Simulation summary

* ZrZn$_{2}$Ga [P4/mmm]: r2SCAN magnetic moment per atom 0.00 μB/atom
* Fe$_{3}$Pd$_{8}$ [C2/m]: r2SCAN magnetic moment per atom 1.11 μB/atom
* melilite-type Ho$_{2}$Be$_{2}$SiO$_{7}$: r2SCAN (remark: 4f moments left out) magnetic moment per atom 0.00 μB/atom
* ordered MgSe$_{0.75}$S$_{0.25}$ [R3m]: r2SCAN magnetic moment per atom 0.00 μB/atom
* SmCo2B2 (samarium cobalt boride) [I4/mmm]: r²SCAN+rVV10 (remark: 4f moments left out) magnetic moment per atom 0.00 μB/atom
* ErNiSi$_{3}$ [Cmmm]: r2SCAN (remark: 4f moments left out) magnetic moment per atom 0.00 μB/atom
* Y$_{6}$FeBi$_{2}$ [P-62m]: r2SCAN magnetic moment per atom 0.05 μB/atom
* CsRbSnS3 (cesium rubidium tin sulfide) [C2/m]: r²SCAN+rVV10 magnetic moment per atom 0.00 μB/atom
* Hf$_{3}$C$_{2}$O [C2/m]: r²SCAN+rVV10 magnetic moment per atom 0.00 μB/atom
* NaNiCo$_{3}$O$_{8}$ [C2/m]: r²SCAN+U magnetic moment per atom 0.00 μB/atom
* Nb$_{5}$Al [Cmmm]: r2SCAN magnetic moment per atom 0.00 μB/atom
* Sm3TaO7 [C2221]: r²SCAN+rVV10 (remark: 4f moments left out) magnetic moment per atom 0.00 μB/atom
* CF-type monocalcium aluminate: r²SCAN0 magnetic moment per atom 0.00 μB/atom
* Zn$_{2}$Sn$_{2}$As$_{3}$P [C2]: r²SCAN+rVV10 magnetic moment per atom 0.00 μB/atom
* chromium gallium carbide (Cr$_{2}$GaC) [P6$_{3}$/mmc]: r2SCAN magnetic moment per atom 0.00 μB/atom
* ZnSnSbP [I212121]: r2SCAN magnetic moment per atom 0.00 μB/atom
* Hf3O3N2 [Cmcm]: HSE06 magnetic moment per atom 0.00 μB/atom
* lanthanum oxysulfate (La$_{2}$O$_{2}$(SO$_{4}$)) [C2/c]: r²SCAN+rVV10 magnetic moment per atom 0.00 μB/atom
* NdZnAsO [P4/nmm]: HSE06 (remark: 4f moments left out) magnetic moment per atom 0.00 μB/atom
* Ca$_{2}$Ti$_{3}$O$_{8}$ [C2/m]: r2SCAN magnetic moment per atom 0.00 μB/atom
* LiMn2Al8 [P21/c]: r2SCAN magnetic moment per atom 0.00 μB/atom
* ordered Cu$_{2}$Se$_{2.5}$S$_{0.5}$ [Pmmn]: r2SCAN magnetic moment per atom 0.00 μB/atom
* MnRu [Pm-3m]: r2SCAN magnetic moment per atom 1.57 μB/atom
* CuCrHfSe4 [Imma]: r2SCAN magnetic moment per atom 0.00 μB/atom